First-principles data

non-crystalline InGaZnO4 formed by cooling at 270 kelvin per picosecond, Zn atom (neighbours O at 1.94, 1.97, 1.99 and 2.04 Å; nearest metal Ga at 2.80 Å; 5.52 Å from the defect) at an O vacancy holding one H (charge 0; as H on metal; the missing O was bonded to 1 In, 1 Ga and 2 Zn; nearest metals Ga at 1.9 Å, Zn at 2.4 Å, Zn at 2.5 Å, In at 2.9 Å and Ga at 3.4 Å); LAK on r2SCAN geometries (remark: a learned potential made the glass; this form is never the stable one in HSE06); s-orbital spin population in the atom's PAW sphere: -0.002 electrons; np↑ − np↓ within the atomic PAW sphere: 0.000 electrons; d-orbital spin population in the atom's PAW sphere: 0.013 electrons